- bare Cu(111) facet, reaction CCTBA → CO* + C11H10Co2O5* (dissociative adsorption), 0.88 nm² slab cell: rev-vdW-DF2//r²SCAN+rVV10 (remark: not checked against measurements; a bond of the adsorbed molecule has already changed) adsorption energy prior to reaction, negative for binding -0.60 eV
- ordered Hf0.5Zr0.5O2 [Pc], Fe_Hf, spin-polarized, total moment 5 μB at charge state +1 and 6 μB at charge state 0: HSE06 hybrid DFT (remark: the same atoms are lower as another defect; the spin is unsure; the host also self-traps holes; such barriers missed their lab check, and real ones can be far lower) classical hole-capture energy barrier from the crossing of the configuration-coordinate curves, initial charge 0 0.03 eV, Marcus-theory energy barrier to hole capture, initial charge 0 0.05 eV